Task: estimate the DFT-PBEsol result for Ca1 Mg2 Ni2 (I4/mmm).
Answer: incompressibility 62 GPa